DFT results

Task: estimate the rev-vdW-DF2 result for the reaction HfI* → Hf* + I* on Si-terminated HfSi(210) (axes b < c < a).
Answer: dTS(Hf-I), breaking bond 4.19 Å, magnitude of the imaginary vibrational wavenumber at the saddle point, slab kept rigid 24 1/cm, net adsorbate charge at the transition state from Bader analysis -0.02 e and E_ZPE(TS) − E_ZPE(IS) -0.01 eV